Calculated properties

Formula  Case  Method  Remark  Result
an O vacancy near the interface of SiO2 on 4H-SiC(11-20)  3.9 Å into the amorphous SiO2 from interface 1, at a site bonded to 2 Si  HISS  one site in one model; one charge is only metastable; the same calculation in HSE06 missed its lab check  transition level above valence band of 4H-SiC (+1/0) -1.13 eV
missing O atom near the interface of Al₂O₃ with 4H-SiC(0001)  5.3 Å into the amorphous Al2O3 from interface 2, the C face, (000-1), of 4H-SiC against Al2O3, at a site bonded to 3 Al  HISS  one site in one model; a metastable level in HSE06; a lower structure may be missing; the same calculation in HSE06 missed its lab check  transition level above valence band of 4H-SiC (+2/+1) 3.01 eV